Simulation summary

Task: estimate the PBEsol ΔSCF on HSE06 geometries result for a Zr atom (bonded to 1 H at 2.05 Å and 6 O at 2.05 to 2.42 Å; bonded to the added H; 1.4 Å into the orthorhombic Hf0.5Zr0.5O2 from the interface) at an O vacancy with added H (charge +1; 0.4 Å into the orthorhombic Hf0.5Zr0.5O2 from the interface) in a stack of orthorhombic Hf0.5Zr0.5O2(100)/amorphous SiO2 stack (remark: atoms' shifts narrowly missed their lab check; one small model of the interface; the alloy is an ordered stand-in; includes a wider rearrangement of the stack).
Answer: ΔEB(Zr 3d) relative to the mean defect-free o-Hf0.5Zr0.5O2 line 0.53 eV, initial-state component of the Zr 3d BE shift with respect to the mean line in undefected orthorhombic Hf0.5Zr0.5O2 0.55 eV and final-state (screening) component of the Zr 3d binding-energy shift with respect to the mean peak position inside the orthorhombic Hf0.5Zr0.5O2 without the defect -0.02 eV

Task: estimate the HSE06 ΔSCF on r²SCAN geometries result for a lanthanum–carbon defect pair (La(Zr)–C(O)) in ordered Hf0.5Zr0.5O2 (Pc, monoclinic) (polar orthorhombic phase, Hf and Zr in alternate (001) planes, charge -1, on the O site with 2 Hf at 2.13 to 2.25 Å and 2 Zr at 2.13 to 2.26 Å, atom: Zr with 6 O at 2.04 to 2.30 Å and 1 C at 2.13 Å, 2.1 Å from the defect) (remark: such values missed their lab check, which had only other elements).
Answer: Zr 3d core-level shift relative to the perfect crystal -1.29 eV